First-principles data

MnTcN (P63mc) was studied in DFT (r2SCAN), where its compression modulus equals 190 GPa.
Within r2SCAN with independent particles and HSE06's gap, at long wavelengths, Y5Si3N9 (Cmce) is found to have a zero-frequency birefringence at the independent-particle level of 0.065 and a static refractive index in the independent-particle approximation of 2.42.
Within DFT (r2SCAN), Bi1 O1 Pt1 (P4/nmm) is found to have a formation enthalpy of -0.5 eV atom⁻¹.
As2 Co2 Ni1 O8 (Cmce) was studied in r2SCAN+U, where its compression modulus equals 143 GPa.